DFT results

compound	system	method	remark	result
amorphous SiO<sub>2</sub> with 4.1 OH/nm²	reaction O-H* + Mo(cht)(CO)3 → O-Mo(CO)3(cht·H)* (Mo(cht)(CO)3 = tricarbonyl(cycloheptatriene)molybdenum) at a full inhibitor layer of acetic acid (bound by AcOH + OH* → C2H3O2* + H2O; 3.4 per nm²), less one molecule per cell,, slab cell with a surface area of 1.45 nm²	r2SCAN+rVV10	one patch of a glass that a learned potential made; the slab has a lower form	Bader charge of the reacting O atom at the transition state -1.46 e; Bader charge of the reacting H atom at the transition state 0.44 e; Bader charge of the reacting Mo atom at the transition state 1.49 e; Bader charge of the reacting C atom at the transition state -0.14 e
amorphous Al<sub>2</sub>O<sub>3</sub> with 7.2 OH/nm²	reaction O-[C3H9Si]* + GaMe3 → O-GaMe2* + [C3H9Si]Me (GaMe3 = trimethylgallium) at a full inhibitor layer of (dimethylamino)trimethylsilane (bound by SiMe3(NMe2) + H* → SiC3H9* + C2H7N; 2.7 per nm²), slab cell with a surface area of 1.11 nm²	r2SCAN+rVV10	one patch of a glass that a learned potential made; the slab has a lower form	Bader charge of the reacting O atom at the transition state -1.60 e; Bader charge of the reacting Si atom at the transition state 2.96 e; Bader charge of the reacting Ga atom at the transition state 1.49 e; Bader charge of the reacting C atom at the transition state -0.62 e
amorphous HfO<sub>2</sub> with 6.7 OH/nm²	reaction O-[C5H13O2Si]* + HfCp2Me2 → O-Hf(C5H5)2Me* + [C5H13O2Si]Me* (HfCp2Me2 = bis(cyclopentadienyl)dimethylhafnium) at a full inhibitor layer of trimethoxy(propyl)silane (bound by Si(nPr)(OMe)3 + H* → SiC5H13O2* + CH4O; 2.5 per nm²), less one molecule per cell,, slab cell with a surface area of 1.19 nm²	r2SCAN+rVV10	an unconfirmed saddle; one patch of a glass that a learned potential made	Bader charge of the reacting O atom at the transition state -1.49 e; Bader charge of the reacting Si atom at the transition state 3.14 e; Bader charge of the reacting Hf atom at the transition state 2.26 e; Bader charge of the reacting C atom at the transition state -0.55 e
Mo (110), bare	reaction [C5H7O2]* + Mo(NMe2)4 → NMe2* + [C5H7O2]Mo(NMe2)3* (Mo(NMe2)4 = tetrakis(dimethylamido)molybdenum) at a full inhibitor layer of acetylacetone (enol) (bound by Hacac → C5H7O2* + ½ H2; 3.3 per nm²), less one molecule per cell,, slab cell with a surface area of 1.54 nm²	r2SCAN+rVV10	an unconfirmed saddle; the reference layer relaxed to a lower form	Bader charge of the reacting O atom at the transition state -1.21 e; Bader charge of the reacting N atom at the transition state -1.17 e